{"formula": "the reaction hfac* → CF3C(O)CC(CF3)O* + H* on Ir(211)", "case": "hfac: hexafluoroacetylacetonate", "xc": "rev-vdW-DF2", "remark": "not checked against measurements", "reaction energy E_rxn, non-interacting separate adsorbates [eV]": -0.26}
{"formula": "gaseous (1,3-cyclohexadiene)(methylcyclopentadienyl)iridium (Ir(MeCp)(chd))", "case": "C atom (bonded to H, 2 C and Ir; C-C 1.42 to 1.43 Å, C-Ir 2.27 Å; one of 2 alike), free gas-phase molecule", "xc": "HSE06 ΔSCF on r2SCAN+rVV10 geometries", "remark": "its lab check passed, but lacked some of these elements", "EB(C 1s) (E_vac = 0, calibrated to one experimental line) [eV]": 290.16, "ΔBE(C 1s) vs. gas-phase CH4 (reference C bonded to 4 H) [eV]": -0.68}
{"formula": "low-density a-InGaZnO4 (ρ = 5.24 g/cm³)", "case": "In atom (bonded to 5 O; 2.12 Å from the defect) at an O vacancy (charge +2; the missing O was bonded to 2 In and 1 Zn; nearest metals In at 2.0 Å, In at 2.1 Å, Zn at 2.3 Å, Ga at 3.1 Å and Zn at 3.2 Å)", "xc": "HSE06 on r2SCAN geometries", "remark": "such values missed their lab check, which had only other elements; a learned potential made the glass; includes a lasting rearrangement of the glass", "QCC C_Q for In-115 [MHz]": 259}
{"formula": "zinc-blende InSb", "sg": "F-43m", "case": "H on Sb's site", "xc": "r2SCAN+rVV10", "shortest H–In separation, defect charge +2 [Å]": 1.79, "distance of the H atom from the lattice site, charge +2 [Å]": 0.89, "shortest H–In separation, defect charge 0 [Å]": 1.81, "distance of the H atom from the lattice site, charge 0 [Å]": 1.03}
{"formula": "amorphous SiO2 with 4.1 OH/nm²", "case": "reaction OH* + MeSO3H → O3SMe* + H2O (surface group's replacement), A = 1.45 nm² per surface cell", "xc": "transition-state theory on ωB97M-V//r2SCAN+rVV10", "remark": "not checked against measurements; one patch of a glass that a learned potential made", "log10 of the rate in s⁻¹ per unoccupied site for gas-phase reactant at 1 Torr crossing the barrier at 200 °C": 0.7, "log10 of the rate in s⁻¹ per unoccupied site for gas-phase reactant at 1 Torr crossing the barrier at 300 °C": 0.4, "log10 of the rate in s⁻¹ per unoccupied site for gas-phase reactant at 1 Torr crossing the barrier at 400 °C": 0.1, "log10 k_ads→TS (k in s⁻¹) at 100 °C": -0.8, "log10 k_ads→TS (k in s⁻¹) at 200 °C": 1.7, "log10 k_ads→TS (k in s⁻¹) at 300 °C": 3.3}
{"formula": "clean Si(001)-(2×1) apart from the reaction site", "case": "reaction SiH2* → SiH* + H* (decomposition of an adsorbed fragment; the group's H moves to a surface Si atom that is bonded to its site) bridging neighbouring atoms of two dimers in one row (Si and Ge), A = 2.36 nm² per surface cell", "xc": "r2SCAN+rVV10", "remark": "not checked against measurements", "ΔE to the best-site product found [eV]": -0.45}
{"formula": "a single Al adatom on Cu(100)", "xc": "RPBE", "remark": "the same calculation in r2SCAN+rVV10 missed its lab check on barriers", "activation energy for adatom hopping along the easiest direction [eV]": 0.481, "activation barrier for atomic exchange between the adatom and the surface layer [eV]": 0.579}
{"formula": "gaseous Pt(C9H5F5NO)2 (C9H5F5NO has SMILES [O-]C(=Cc1ccccn1)C(F)(F)C(F)(F)F)", "case": "from the crystal with space group P21/c, 2 formula units per primitive cell, hypothetical packing copied from the Pd analogue", "xc": "r2SCAN on an unrelaxed geometry taken from a crystal", "energy of the S = 1 state relative to the S = 0 state [kJ/mol]": 223}